Calculations on ordered In0.25Ga0.5Al0.25Sb in Pmm2, no. 25 (6 GPa) with PBEsol (remark: without LO-TO splitting) yield a top optical phonon of 353 cm⁻¹.
With PBEsol, we obtain for Si2TaTi in P-6m2, no. 187 ((010) biaxial strain, ε = -1.2%) a density of states within about 0.2 eV of the Fermi level of 0.480 states/eV per atom and a mean Fermi velocity of 5.824 10⁵ m/s.
With PBEsol, we obtain for Hf3S3Sb2 in P-62m, no. 189 a calculated band gap of 0.00 eV.
With r2SCAN+rVV10, we obtain for ordered PbS0.5Se0.5 in P4mm, no. 99 a volume of 27.7 Å³ per atom.
With PET-OMat-S (machine-learned potential), we obtain for BCrTi in P-62m, no. 189 a volume of 11.0 Å³ per atom.
Calculations on ordered Sn0.75Si0.75Ge0.5C in P3m1, no. 156 with PET-OMAD-S (machine-learned potential) (remark: doubtful: it includes the strain energy of another functional's geometry) yield an energy of formation of 0.34 eV per atom.
Calculations on antiperovskite Ca3OPb with PET-MAD-S 1.6 (machine-learned potential) yield a lowest optical phonon at the zone centre (negative if imaginary) of 108.0 cm⁻¹.
Calculations on Al3CoCu in P3m1, no. 156 ((11-20) biaxial strain, ε = +2%) with PBE yield a calculated band gap of 0.00 eV.
Calculations on Mn4N in P-43m with WC (remark: doubtful: it includes the strain energy of another functional's geometry) yield an energy of formation of 0.14 eV per atom. In the lab, Mn4N (Pm-3m) shows a formation enthalpy of -30 kcal/mol (298 K).
Calculations on MnP-type AsFe (5 GPa) with r2SCAN yield a net moment of 0.00 μB per atom.
With PET-OMat-S (machine-learned potential), we obtain for Co2Mn in P-3m1, no. 164 (+1% [1-100] uniaxial strain) a volume of 10.3 Å³ per atom.
With PET-MAD-S 1.6 (machine-learned potential), we obtain for ordered CdSe0.75Te0.25 in Pmm2, no. 25 a volume of 30.4 Å³ per atom.
With r2SCAN, we obtain for BiPtSb in R3, no. 146 ((0001) biaxial strain, ε = -1.5%) a density of states within about 0.4 eV of the Fermi level of 0.229 states/eV per atom, an energy relative to the unstrained cell of 5.326 meV/atom and a mean in-plane stress, positive in tension of -2.501 GPa.
With PBEsol, we obtain for δ′-NNb in P63/mmc, no. 194 a density of states within about 0.2 eV of the Fermi level of 0.200 states/eV per atom.
With GFN1-xTB (tight binding), we obtain for MoSSe in P-6m2, no. 187 (-1% [11-20] uniaxial strain) a volume of 18.9 Å³ per atom.
With LDA, we obtain for Br6CdCs2Pb in Pmm2, no. 25 (uniaxially strained by +2.4% along [010], zero transverse strain) a mean distance to the nearest neighbour of 2.962 Å, a shortest distance from Pb to its first shell of neighbours of 2.805 Å and a longest distance from Pb to its first shell of neighbours of 2.986 Å.
Calculations on NiAs-type SnCu in P63/mmc (+1% uniaxial strain along [0001], other dimensions held) with r2SCAN (remark: without LO-TO splitting) yield a top optical phonon of 219 cm⁻¹.
Calculations on cotunnite-type CaH2 in Pnma, no. 62 ((010) biaxial strain, ε = -2.4%) with HSE06@PBE yield a calculated smallest direct gap of 4.977 eV.
Calculations on cubic perovskite AlO3Y in Pm-3m, no. 221 (15 GPa) with PBE (remark: without LO-TO splitting) yield a top optical phonon of 853 cm⁻¹.
With PBEsol, we obtain for gamma-P3N5 in Imm2 a longest distance from N to its first shell of neighbours of 1.747 Å.
With MS2, we obtain for a sheet of Mo3S5Te a calculated band gap of 0.69 eV.
Calculations on Co4NbTi in Pmma, no. 51 with PBE (remark: doubtful: it includes the strain energy of another functional's geometry) yield an energy of formation of -0.21 eV per atom.
With PET-OMat-S (machine-learned potential), we obtain for MgNbO6Ta in P-421m, no. 113 ((001) biaxial strain, ε = -2.4%) an energy relative to the unstrained cell of 13.23 meV/atom and a mean in-plane stress, positive in tension of -7.646 GPa.
With PBE, we obtain for willemite-II N4Si3 in I-43d, no. 220 (+0.8% [001] uniaxial strain) (remark: doubtful) a hole mass (harmonic mean over directions) of 1.371 m_e.